Computed values

Compound & Symmetry & System & Method & Average nitrogen 1s XPS binding energy (initial-state estimate) [eV] & Initial-state ΔE_B of N 1s (max − min over sites) [eV] \\
\hline
Zr5CN4 & P63/mmc & element: N & r2SCAN, initial state alone & 397.16 & 0.17 \\